With rev-vdW-DF2//r2SCAN+rVV10, we obtain for the reaction Al(acac)* + F* + Sn(acac)2(g) → Al(acac)2* + SnF(acac)(g) at a top Al atom (originally bonded to 5 F) on (11$\bar{2}$0) facet of α-AlF$_{3}$ (periodic surface cell, 1.39 nm² in area) (remark: not checked against measurements; a state may be metastable) a reaction energy of the ligand's uptake of -0.46 eV.

With r2SCAN+rVV10, we obtain for the reaction ZrBr* + F* + SiBr4(g) → ZrBr2* + SiFBr3(g) at a top Zr atom (originally bonded to 6 F) on β-ZrF$_{4}$($\bar{1}$11) surface (periodic surface cell, 1.80 nm² in area) (remark: not checked against measurements; a state may be metastable) a reaction energy of the ligand's uptake of 0.02 eV.

With ωB97M-V//r2SCAN+rVV10, we obtain for the reaction Hf(CF3COO)3* + CF3COOH(g) → Hf(CF3COO)4* + H* (on O) at a top Hf atom (originally bonded to 5 O) on clean surface of amorphous HfO$_{2}$ (periodic surface cell, 1.19 nm² in area) (remark: not checked against measurements; a state may be metastable; crowded by its periodic images; one patch of a glass that a learned potential made) a reaction energy of the ligand's uptake of -1.06 eV.

With ωB97M-V//r2SCAN+rVV10, we obtain for the reaction SnCl2* + F* + SiCl4(g) → SnCl3* + SiFCl3(g) at a top Sn atom (originally bonded to 5 O and 1 F) on fluorinated (110) surface of rutile SnO$_{2}$ bearing 9.3 F atoms per nm² (periodic surface cell, 1.29 nm² in area) (remark: not checked against measurements; a state may be metastable; sensitive to the slab's thickness) a reaction energy of the ligand's uptake of -0.61 eV.

Calculations on the reaction Hf(CH3COO)2* + CH3COOH(g) → Hf(CH3COO)3* + H* (on O) at a top Hf atom (originally bonded to 6 O) on HfO$_{2}$($\bar{1}$11) (monoclinic phase, bare surface) (periodic surface cell, 1.31 nm² in area) with RPBE//r2SCAN+rVV10 (remark: not checked against measurements; a state may be metastable) yield a reaction energy of the ligand's uptake of -0.47 eV.

Calculations on the reaction AlCl* + F* + SiCl4(g) → AlCl2* + SiFCl3(g) at a top Al atom (originally bonded to 3 F and 3 O) on fluorinated α-Al2O3(0001), with 10.2 F per nm² (in a rebuilt form of the surface, 1.37 nm² cell) with r2SCAN+rVV10 (remark: not checked against measurements; a state may be metastable; the starting site has a lower form; the surface has many rebuilt forms, and lower ones may exist) yield a reaction energy of the ligand's uptake of -0.08 eV.

Calculations on the reaction Si* + F* + SiH4(g) → SiH* + SiH3F(g) at a top Si atom (originally bonded to 3 O and 1 F) on F-covered amorphous SiO$_{2}$ (4.1 F atoms/nm²) (periodic surface cell, 1.45 nm² in area) with HSE06-D3(BJ)//r2SCAN+rVV10 (remark: not checked against measurements; one patch of a glass that a learned potential made) yield a reaction energy of the ligand's uptake of 0.27 eV.

With ωB97M-V//r2SCAN+rVV10, we obtain for the reaction Ga* + F* + Hacac(g) → Ga(acac)* + HF(g) at a top Ga atom (originally bonded to 3 F and 2 O) on fluorine-passivated β-Ga$_{2}$O$_{3}$(010) with 11.6 fluorine atoms per nm² (periodic surface cell, 1.37 nm² in area) (remark: not checked against measurements; the surface is metastable, as it has a lower form) a reaction energy of the ligand's uptake of -1.12 eV.

With RPBE//r2SCAN+rVV10, we obtain for the reaction Hf* + F* + CH4(g) → Hf(CH3)* + HF(g) at a top Hf atom (originally bonded to 6 F) on non-crystalline HfF$_{4}$ (periodic surface cell, 1.39 nm² in area) (remark: not checked against measurements; one site of one small amorphous model) a reaction energy of the ligand's uptake of 2.40 eV.

Calculations on the reaction Sn* + PMe3(g) → Sn(PMe3)* at a top Sn atom (originally bonded to 6 F) on SnF$_{4}$(001) (periodic surface cell, 1.65 nm² in area) with r2SCAN+rVV10 (remark: not checked against measurements; a state may be metastable) yield a reaction energy of the ligand's uptake of -2.54 eV.

With RPBE//r2SCAN+rVV10, we obtain for the reaction ScCl* + F* + HCl(g) → ScCl2* + HF(g) at a top Sc atom (originally bonded to 6 F) on ScF3(100) at its sixfold site (1.62 nm² cell) (remark: not checked against measurements) a reaction energy of the ligand's uptake of 0.61 eV.

With RPBE//r2SCAN+rVV10, we obtain for the reaction Mg* + Cl* + C2H6(g) → Mg(C2H5)* + HCl(g) at a top Mg atom (originally bonded to 5 Cl) on MgCl$_{2}$(10$\bar{1}$4) (periodic surface cell, 1.56 nm² in area) (remark: not checked against measurements) a reaction energy of the ligand's uptake of 2.91 eV.

With ωB97M-V//r2SCAN+rVV10, we obtain for the reaction Ni* + NH3(g) → Ni(NH3)* at the added Ni atom (originally bonded to 4 Cl) on (10$\bar{1}$4) NiCl$_{2}$ with one additional NiCl$_{2}$ unit (periodic surface cell, 1.44 nm² in area) (remark: not checked against measurements) a reaction energy of the ligand's uptake of -1.76 eV.

With RPBE//r2SCAN+rVV10, we obtain for the reaction Zr* + Hdmae(g) → Zr(dmae)* + H* (on O) (dmae = 2-dimethylaminoethoxide) at a top Zr atom (originally bonded to 6 O) on bare monoclinic ZrO2(-111) (1.33 nm² cell) (remark: not checked against measurements) a reaction energy of the ligand's uptake of -0.67 eV.

Calculations on the reaction Ti* + Htfac(g) → Ti(tfac)* + H* (on O) (tfac = trifluoroacetylacetonate) at a top Ti atom (originally bonded to 5 O) on uncovered (110) surface of TiO$_{2}$ in the rutile structure (periodic surface cell, 1.15 nm² in area) with rev-vdW-DF2//r2SCAN+rVV10 (remark: not checked against measurements; sensitive to the slab's thickness) yield a reaction energy of the ligand's uptake of -1.76 eV.

Calculations on the reaction ZnCl* + F* + HCl(g) → ZnCl2* + HF(g) at the added Zn atom (originally bonded to 5 F) on ZnF2(110) with one added ZnF2 unit (1.65 nm² cell) with ωB97M-V//r2SCAN+rVV10 (remark: not checked against measurements) yield a reaction energy of the ligand's uptake of -0.34 eV.